Cs3AuS in P6_3/mmc by SevenNet-l3i5 (machine-learned potential) (remark: doubtful: it relaxed to a cell whose proportions differ from the given one's by over 8%) => stiffness matrix element C11 12.11 GPa, stiffness matrix element C12 8.00 GPa, stiffness matrix element C13 -3.31 GPa, stiffness matrix element C33 15.23 GPa, stiffness matrix element C44 -1.28 GPa
ZrTa2C3 in P21/m by LDA => density of states N(E) averaged over approximately E_F ± 0.4 eV 0.292 states/eV per atom
SnSe2, sheet, +1.2% biaxial strain in its plane by PBE => strain energy 2.735 meV atom⁻¹, average in-plane stress (tensile positive) 0.834 N/m
BaMg2P2 in P-3m1, +0.75% (0001) biaxial strain by optB88-vdW => harmonic mean of the directional hole effective masses 0.340 m_0, strain energy 0.654 meV atom⁻¹, mean in-plane stress (negative in compression) 0.933 GPa
In5GaSb3As3 in Cm by PET-MAD-S 1.6 (machine-learned potential) => mean atomic volume 30.5 Å^3/atom
AlGa5N6 in P-6m2 by PBE+D3(BJ) => formation enthalpy -0.30 eV/atom
CdMnSSe in R3m, -1% (0001) biaxial strain by PBEsol => net spin moment 0.00 μB per atom
SiGe in Pmna, +4.5% shear strain between [100] and [010] by MACE-MPA-0 (machine-learned potential) => strain energy 4.306 meV atom⁻¹, τ 1.410 GPa